DFT results

Ag1 Cr4 Mn1 S8 (space group F-43m, no. 216)
functional: r²SCAN
number of electrons in occupied 4d states per Ag atom: 9.7
barycentre of the filled part of the Ag 4d band referenced to the Fermi energy: -3.67 eV
number of electrons in occupied 3d states per Mn atom: 5.2
barycentre of the filled part of the Mn 3d band referenced to the Fermi energy: -3.17 eV
number of electrons in occupied 3d states per Cr atom: 4.7
barycentre of the filled part of the Cr 3d band referenced to the Fermi energy: -2.22 eV